First-principles data

Q: What does DFT-r2SCAN give for Mn2Co7Ge3 (#139)?
A: The magnetization M is 1.30 μB per atom.

Task: estimate the HSE06+D3 result for BaIn2As2 (#194).
Answer: magnetization M 0.00 μB per atom

Q: What does r2SCAN+U give for Mg10Ni9O21 (#165) (remark: the magnetic order is undecided)?
A: The magnetization M is 0.25 μB per atom.

Q: What does DFT-HSE06 give for Be2Nb2O7 (P-1)?
A: The magnetization M is 0.00 μB per atom.

Task: estimate the DFT-r2SCAN result for Cu2Pt4SiB2S10 (#53).
Answer: magnetization M 0.00 μB per atom

Task: estimate the DFT-r2SCAN result for CaSc2BC3 (Cmcm).
Answer: magnetization M 0.00 μB per atom

Task: estimate the r2SCAN+rVV10 result for LiSi2As3 (#36).
Answer: magnetization M 0.00 μB per atom

Q: What does r2SCAN+rVV10 give for PbGeTeSe (#8)?
A: The magnetization M is 0.00 μB per atom.

Q: What does SCAN give for LiBa2SrGaP2H2S (#25)?
A: The magnetization M is 0.00 μB per atom.

Task: estimate the DFT-r2SCAN result for PaSn4 (#123).
Answer: magnetization M 0.00 μB per atom

Task: estimate the DFT-r2SCAN result for LiMg5B10C2 (#38).
Answer: magnetization M 0.00 μB per atom

Q: What does HSEsol give for LiCaBr3Cl2 (#4)?
A: The magnetization M is 0.00 μB per atom.

Task: estimate the r2SCAN+rVV10 result for PrAuO2 (#166) (remark: 4f moments left out).
Answer: magnetization M 0.00 μB per atom

Task: estimate the r2SCAN+U result for CrVWO6 (#102).
Answer: magnetization M 0.00 μB per atom

Q: What does DFT-r2SCAN give for In11S16 (R-3m)?
A: The magnetization M is 0.00 μB per atom.

Q: What does DFT-r2SCAN give for TiAl5 (#10)?
A: The magnetization M is 0.00 μB per atom.